crystal	space group	method	top of the phonon spectrum by PBEsol [cm⁻¹]	most imaginary phonon (negative, or 0 if there is none) by PBEsol [cm⁻¹]	lowest optical phonon at Γ (negative if imaginary) by PBEsol [cm⁻¹]	mean frequency of Au's vibrations by PBEsol [cm⁻¹]	root-mean-square displacement of Au along one axis at 298 K by PBEsol [Å]	root-mean-square displacement of Au along one axis at 0 K by PBEsol [Å]
cubic ErAuPb intermetallic	#216	PBEsol, harmonic	139	0	111	95	0.088	0.033